Simulation summary

Calculations on strontium gallium hydride (SrGaH5) [Pnma, no. 62] with DFT (r2SCAN) yield a ρ of 3.06 g cm⁻³, an energy above the convex hull of competing phases of 24 meV per atom and a cohesive energy of the solid of 2.63 eV per atom.

Calculations on scandium tantalum nitride (Sc4TaN5) [I4/m, no. 87] with DFT (r2SCAN) yield a ρ of 6.48 g cm⁻³, an energy above the convex hull of competing phases of 25 meV per atom, a cohesive energy of the solid of 6.84 eV per atom and a density of states at the Fermi level of 0.22 per eV per atom.

With DFT (r2SCAN), we obtain for the Hf-Au-Zn compound HfAu2Zn [Fm-3m, no. 225] a compression modulus of 154 GPa.

With DFT (r2SCAN), we obtain for a (301)-oriented surface of Fe-Zn compound Fe8Zn [I4/mmm, no. 139] a surface energy σ of 2.32 J/m2.